Computed values

r2SCAN run on hexagonal hafnium diboride finished: energy of formation = -1.1 eV per atom [measured: formation enthalpy = -326.4 kJ/mol]
LDA run on Mg7Tl (space group P-6m2) finished: energy of formation = 0.0 eV per atom
optB86b-vdW run on La5Nb2O12 (space group C2/m) (remark: doubtful: it includes the strain energy of another functional's geometry) finished: energy of formation = -3.4 eV per atom
r2SCAN+rVV10 run on MgSn3S2Se2 (space group R-3m) (remark: doubtful: it includes the strain energy of another functional's geometry) finished: energy of formation = -0.7 eV per atom
HSE06 run on Ru2CoAl2 (space group I4/mmm) finished: energy of formation = -0.5 eV per atom
PET-OMat-S (machine-learned potential) run on WNi2 (space group I4/mmm) finished: energy of formation = 0.0 eV per atom
rev-vdW-DF2 run on SnW2Se8 (space group P-3m1) finished: energy of formation = 0.1 eV per atom
PET-OMAD-S (machine-learned potential) run on InGaAl2BAs5 (space group Cm) finished: energy of formation = -0.2 eV per atom